Simulation summary

SevenNet-l3i5 (machine-learned potential) gives HfZrO4 (P212121) an excess enthalpy over a mechanical mixture of Pbca HfO₂ and Pbca ZrO₂ of 2.085 meV atom⁻¹.